Calculated properties

When a C atom (in a molecule with no bond to the surface; bonded to O and 2 C; one of 2 alike) of intact adsorbed acetylacetone (enol) on (101) face of alpha-cristobalite SiO₂ with 2.4 O-bound trimethylsilyl groups and 2.4 OH groups per square nanometre (coverage 0.61 per nm²) is calculated with r2SCAN ΔSCF on r2SCAN+rVV10 geometries (remark: not checked against measurements; one of several forms of this termination; at best metastable, as a reacted form is lower), the core-level C 1s binding-energy shift (relative to C bonded to O and 2 C in gaseous Hacac, 1.25, 1.43 and 1.50 Å from its heavy neighbours) is -0.46 eV, the initial-state part of the C 1s shift (relative to C bonded to O and 2 C in gaseous Hacac, 1.25, 1.43 and 1.50 Å from its heavy neighbours) is 0.48 eV and the final-state (screening) part of the C 1s shift (relative to C bonded to O and 2 C in gaseous Hacac, 1.25, 1.43 and 1.50 Å from its heavy neighbours) is -0.94 eV.